Crystal & Space group & Case & measured & Method & Result \\
\hline
GeS$_2$ & Fdd2, no. 43 & Sn$_\text{Ge}$ center (site 1 of 2), sublattice concentration 1/12 & undoped GeS2 (amorphous): optical gap 3.07 eV & HSE06 & calculated width of the largest electronic gap close to E$_F$ 3.536 eV; calculated HOMO-LUMO energy gap ΔE$_{HL}$ 3.536 eV \\
ordered In$_{0.5}$Ga$_{0.5}$S & P6$_3$mc, no. 186 & isolated sheet, 1-layer & - & r2SCAN+D4 & effective mass of electrons 0.23 mₑ \\
RbLaSe$_2$ & R$\bar{3}$m, no. 166 & - & - & PBEsol & E$_{form}$ -1.8 eV/atom \\
BaBiSe$_3$ & P$\bar{1}$, no. 2 & Te$_\text{Se}$ center (5-fold site), sublattice concentration 1/18 & - & HSE06 & energy of substitution 0.5 eV \\